Calculated properties

With HSE06 ΔSCF on r2SCAN+rVV10 geometries, we obtain for a Ti atom (in F2HOTi; bonded to 2 F and O, and to 2 O of the surface) of the adsorbed product of the step O-TiF3* + H2O → O-TiF2(OH)* + HF (earlier: TiF4 binds at O-H and loses F as HF) on hydroxylated (001) face of anatase-phase TiO2 bearing 4.7 terminal OH groups per square nanometer (coverage 0.78 per nm²) (remark: its lab check passed, but had no case like this; the real surface's full reconstruction is left out; the product may have lower forms; less sure, as electrons probably drifted into a level that the hole pulls down; less sure for a transition metal in a compound) a Ti 2p3/2 core-level shift with respect to the substrate line of 0.29 eV.